Simulation summary

Within DFT-r2SCAN, a Zn atom (bonded to 4 O; 3.07 Å from the defect) at interstitial H (charge -1; as a hydroxyl; nearest metals Zn at 2.3 Å, Zn at 2.3 Å, Zn at 2.6 Å, Zn at 2.7 Å and Zn at 2.9 Å) in amorphous In-Zn oxide (In:Zn = 1:5) (remark: not checked against measurements; a learned potential made the glass; it may ionize in a larger cell; metals trap two of the electrons, and in HSE06 such forms are almost never as stable as charge +1; without the cell's charged background, about 0.2 eV higher per unit of positive charge; with the core hole its sign may differ) is found to have an initial-state contribution to the Zn 1s binding energy shift from the average over Zn atoms in the defect-free film of 0.08 eV and an initial-state zinc 1s core-electron binding energy minus that of the same atom without the defect of -0.17 eV.
A Zn atom (with a share of the trapped electrons; neighbours O at 1.92 and 1.99 Å; nearest metal In at 2.63 Å; 1.77 Å from the defect) at an O vacancy holding one H (charge -1; as H on metal; the missing O was bonded to 1 In and 3 Zn; nearest metals Zn at 1.6 Å, Zn at 1.8 Å, In at 2.0 Å, Zn at 2.1 Å and Zn at 3.5 Å) in amorphous phase of In-Ga-Zn-O with 1:1:4 cation stoichiometry was studied in DFT-r2SCAN (remark: not checked against measurements; a learned potential made the glass; it may ionize in a larger cell; metals trap two of the electrons, and in HSE06 such forms are almost never as stable as charge +1; without the cell's charged background, about 0.2 eV higher per unit of positive charge; with the core hole its sign may differ), where its initial-state contribution to the Zn 1s binding energy shift from the average over Zn atoms in the defect-free film equals 1.03 eV and its initial-state zinc 1s core-electron binding energy minus that of the same atom without the defect equals 1.24 eV.
A Zn atom (neighbours O at 1.95, 2.00 and 2.05 Å; H at 1.69 Å; nearest metal Zn at 2.93 Å; 1.69 Å from the defect) at interstitial H (charge -1; as H on metal; nearest metals Zn at 1.7 Å, In at 1.9 Å, Zn at 2.6 Å, Zn at 2.8 Å and Zn at 3.2 Å) in non-crystalline In-Zn oxide of metal composition In:Zn = 1:3 was studied in DFT-r2SCAN (remark: not checked against measurements; a learned potential made the glass; usually not the lowest form at this charge; without the cell's charged background, about 0.2 eV higher per unit of positive charge; with the core hole its sign may differ), where its initial-state contribution to the Zn 1s binding energy shift from the average over Zn atoms in the defect-free film equals 0.24 eV and its initial-state zinc 1s core-electron binding energy minus that of the same atom without the defect equals 0.35 eV.
Within DFT-r2SCAN, a Zn atom (bonded to 5 O; to 4 O without the defect; 3.57 Å from the defect) at an O vacancy (charge 0; the missing O was bonded to 2 In and 2 Zn; nearest metals Zn at 1.6 Å, In at 1.9 Å, In at 2.2 Å, Zn at 2.4 Å and In at 3.5 Å) in amorphous In-Ga-Zn oxide (In:Ga:Zn = 2:1:1) (remark: not checked against measurements; a learned potential made the glass; with the core hole its sign may differ) is found to have an initial-state contribution to the Zn 1s binding energy shift from the average over Zn atoms in the defect-free film of 0.09 eV and an initial-state zinc 1s core-electron binding energy minus that of the same atom without the defect of 0.21 eV.